Calculated properties

amorphous HfO₂ surface at a coverage of 6.7 F atoms per nm², O atom (bonded to H and C, and to Hf of the surface; donating an H bond to O) of intact adsorbed hexafluoroacetylacetone (enol), adsorbate coverage of 0.84 per nm²; PBEsol ΔSCF on r2SCAN+rVV10 geometries (remark: its lab check passed, but had no case like this; one small patch, and a learned potential made the glass; the surface is metastable, as it has a lower form; a bond of the surface opens); O 1s core ionization energy (relative to the vacuum level of the surface with no adsorbate, calibrated using one experimental peak): 539.56 eV; O 1s binding energy shift relative to the substrate peak: 3.78 eV
Si₂₂C₂₂O₃₃H₆₆ model of organosilicate glass (SiCOH) with a methyl-to-silicon ratio of 1, reaction Si-O + H2S → Si-SH + H-O of one molecule with one Si-O bond, one bond selected for low ETS, r = 1.63 Å, θ(Si–O–Si) = 132°, nearest neighbors of attacked Si: 3 O and 1 C, of leaving O: 2 Si; rev-vdW-DF2 on r2SCAN+rVV10 geometries (remark: not checked against measurements; the glass is a bond-switching model); pre-reaction complex (PRC) formation energy from the free gas molecule and the empty glass host: -0.37 eV